- TiSi3C4 in Amm2, No. 38: PET-OMAD-S (machine-learned potential) softest optical mode frequency at q = 0 (negative if unstable) 177.3 cm-1
- Ba2FeLi in R3m, No. 160: PET-OMat-S (machine-learned potential) (remark: not the ground state) softest optical mode frequency at q = 0 (negative if unstable) 44.87 cm-1
- Hf2PtS6 in P-3m1, No. 164, uniaxial [11-20] strain of +2%, laterally clamped: HSE06+D3 softest optical mode frequency at q = 0 (negative if unstable) 14.92 cm-1
- RbLiZnF6 in P312, on the lattice of RbLiHgF6: HISS (remark: doubtful: a missing or small moment may come from starting with too little spin, or none) softest optical mode frequency at q = 0 (negative if unstable) -2286 cm-1
- RbSrCO3F in P-6m2, +2% biaxial strain in the (10-10) plane: r2SCAN+D3(BJ)-ATM softest optical mode frequency at q = 0 (negative if unstable) 81.78 cm-1, average high-frequency dielectric constant 2.293, n∞ (orientational average) 1.514
- NbMnRuIr in F-43m, No. 216, +1% equibiaxial strain in (111), other strain components zero: DFT-r2SCAN softest optical mode frequency at q = 0 (negative if unstable) 171.2 cm-1
- Y3Rh2Ag in P4/mmm, +1.5% biaxial strain in the (001) plane, other dimensions held: DFT-HSE06 softest optical mode frequency at q = 0 (negative if unstable) 52.73 cm-1
- palladium tetrafluoride (PdF4) in Fdd2, No. 43, +0.8% (001) biaxial strain: r2SCAN+D3(BJ)-ATM softest optical mode frequency at q = 0 (negative if unstable) 68.88 cm-1, average high-frequency dielectric constant 4.126, n∞ (orientational average) 2.031
- NaSe2F2 in C2/m: DFT-PBEsol softest optical mode frequency at q = 0 (negative if unstable) -59.95 cm-1
- KIrS2 in R-3m, No. 166: DFT-PBEsol softest optical mode frequency at q = 0 (negative if unstable) 109.1 cm-1, average high-frequency dielectric constant 9.118, n∞ (orientational average) 3.019
- CrIrSe in Cmcm, on the lattice of CrIrTe: HSE06+D3(BJ) softest optical mode frequency at q = 0 (negative if unstable) 84.01 cm-1
- Au3CuAg2 in C2/m, No. 12: PET-MAD-S 1.6 (machine-learned potential) softest optical mode frequency at q = 0 (negative if unstable) 59.77 cm-1
- AgCu2Al in I-4m2, No. 119: EAM (force field) softest optical mode frequency at q = 0 (negative if unstable) 119.9 cm-1
- SrRhNi in Imma, No. 74: DFT-HSE06 softest optical mode frequency at q = 0 (negative if unstable) 96.20 cm-1
- 21R-silicon carbide, uniaxial [1-100] strain of +3.6%, laterally clamped: DFT-r2SCAN softest optical mode frequency at q = 0 (negative if unstable) 127.1 cm-1, average high-frequency dielectric constant 6.710, n∞ (orientational average) 2.590 [experiment: unstrained SiC (moissanite, P63mc): refractive index = 2.69 (single crystal); unstrained SiC (phase not stated): electronic permittivity = 6.7 (table mostly at 300 K)]
- ordered Sc0.25Al0.75N in Amm2, No. 38, -1% (010) biaxial strain: DFT-r2SCAN softest optical mode frequency at q = 0 (negative if unstable) 172.2 cm-1, average κL at 300 K 89.28 W/(m·K), mean κ_lat of the monoisotopic crystal at T = 300 K 89.35 W/(m·K)
- ordered Ge0.2Si0.8 in I-4m2, No. 119: Tersoff (force field) softest optical mode frequency at q = 0 (negative if unstable) 101.8 cm-1
- ScZn3AlO6 in R3m, No. 160: PET-MAD-S 1.6+D3(BJ) (machine-learned potential) softest optical mode frequency at q = 0 (negative if unstable) 60.73 cm-1, average κL at 300 K 21.87 W/(m·K), phonon thermal conductivity perpendicular to the c-axis at 300 K 27.35 W/(m·K), κL,c(300 K) 10.91 W/(m·K), mean κ_lat of the monoisotopic crystal at T = 300 K 23.10 W/(m·K)
- MoVS2Se2 in P-6m2, No. 187: rVV10 softest optical mode frequency at q = 0 (negative if unstable) 28.33 cm-1
- ordered Mg0.6Cd0.4Se in I-4m2, No. 119, in the unit cell of Mg3Hg2Se5: DFT-PBEsol softest optical mode frequency at q = 0 (negative if unstable) 38.92 cm-1
- K2NaIrH6 in Fm-3m, No. 225: DFT-PBEsol softest optical mode frequency at q = 0 (negative if unstable) 123.3 cm-1, average high-frequency dielectric constant 3.539, n∞ (orientational average) 1.881, signed birefringence (nε − nω) 0.000
- cesium hexachloroantimonate (CsSbCl6) in R-3, No. 148, -2.4% (0001) biaxial strain: r2SCAN+D3(BJ)-ATM softest optical mode frequency at q = 0 (negative if unstable) 56.57 cm-1, average high-frequency dielectric constant 3.098, n∞ (orientational average) 1.760, signed birefringence (nε − nω) 0.010
- Zr5NbC2N4 in Amm2, No. 38: MACE-MPA-0 (machine-learned potential) softest optical mode frequency at q = 0 (negative if unstable) 125.5 cm-1
- zinc-blende SiGe in F-43m, +1.5% uniaxial strain along [110]: DFT-PBEsol softest optical mode frequency at q = 0 (negative if unstable) 399.5 cm-1, average κL at 300 K 107.2 W/(m·K), mean κ_lat of the monoisotopic crystal at T = 300 K 148.9 W/(m·K)